Computed values

crystal & space group & theory & ΔH_mix relative to CuCNS (P63mc) and CuCNSe (P63mc) [meV/atom] \\
\hline
Cu4C4N4Se3S & Cm & HSE06 & 2.373 \\